First-principles data

La<sub>2</sub>PdNiCu (P2<sub>1</sub>/m, #11) by HSEsol => calculated band gap 0.00 eV
ordered TaW<sub>0.5</sub>Mo<sub>0.5</sub>P<sub>2</sub> (P-6m2, #187), (11-20) slab, thickness t = 8.1 Å by HSE06 hybrid DFT => calculated band gap 0.00 eV
BaFeRhP<sub>2</sub> (I-4m2, #119), (100) slab, thickness t = 3.8 Å by HSE06 hybrid DFT => calculated band gap 0.00 eV
CoNi3Cu2 (P4mm), (110) surface, 3.5 Å film by HSE06 hybrid DFT => calculated band gap 0.00 eV
Ca2GeS4 (Fddd), (010) surface, 12.1 Å film by HSE06 hybrid DFT => calculated band gap 3.29 eV
MgAg<sub>2</sub>TeSe<sub>4</sub> (Imma, #74), (110) slab, thickness t = 13.9 Å by HSE06 hybrid DFT => calculated band gap 0.00 eV
TaNbNi (Fddd), (100) surface, 5.0 Å film by r2SCAN+SOC => calculated band gap 0.00 eV
AuAg (P-6m2, #187) by r2SCAN+rVV10 => calculated band gap 0.00 eV
Pt3RhAl4 (Im-3m) by SCAN => calculated band gap 0.00 eV
Rb<sub>2</sub>TeO<sub>2</sub>F<sub>4</sub> (C2/m, #12), (110) slab, thickness t = 5.2 Å by r2SCAN+D4 => calculated band gap 4.08 eV
YMn2GeSi, thin (100)-oriented layer, approximately 8 Å thick by HSE06 hybrid DFT => calculated band gap 0.00 eV
SrAgBiSe<sub>3</sub> (P2<sub>1</sub>/m, #11), (010) slab, thickness t = 10.4 Å by r2SCAN meta-GGA => calculated band gap 1.71 eV
CsCaMnCl<sub>6</sub> (C2, #5) by HSE06 hybrid DFT => calculated band gap 2.06 eV
Ce2In (P63/mmc) by HSE06 hybrid DFT => calculated band gap 0.00 eV
LaNi<sub>4</sub>Si<sub>2</sub> (I4/mcm, #140), (101) slab, thickness t = 5.1 Å by DFT-LDA => calculated band gap 0.00 eV
ScCuOS (P4/nmm, #129), (101) slab, thickness t = 13.2 Å by sX-LDA (remark: doubtful: the cells may differ in a second way, such as a distortion that only some of them made, so their differences needn't come from the stated change) => calculated band gap 2.08 eV
CdAlAsSe (R3m, #160) by HSE06 hybrid DFT => calculated band gap 1.95 eV
Sc<sub>3</sub>AuGa<sub>2</sub> (P4/mmm, #123) by HSE06 hybrid DFT => calculated band gap 0.00 eV
InSb<sub>3</sub>S<sub>6</sub> (Cmc2<sub>1</sub>, #36), two-dimensional (2D) nanosheet, 1 monolayer by sX-LDA => calculated band gap 1.82 eV
ScPtGaAl, (110) film, about 12 Å thick (on the ordered crystal's own axes), with Ti for the outermost Sc by r2SCAN meta-GGA => calculated band gap 0.00 eV
Ca<sub>3</sub>InGa, (001)-oriented slab, approximately 8 Å in thickness, {110}-oriented in the parent tetragonal frame, barium in place of the outermost calcium by HSE06 hybrid DFT => calculated band gap 0.00 eV
TiHfTaSe<sub>6</sub> (Cm, #8), two-dimensional (2D) nanosheet, 2-layer stack by r2SCAN+D3(BJ) => calculated band gap 0.00 eV
Ca<sub>2</sub>SCl<sub>2</sub> (R-3m, #166) by DD-PBE0 => calculated band gap 6.02 eV
TiNiAl<sub>5</sub> (Cm, #8) by HSEsol => calculated band gap 0.00 eV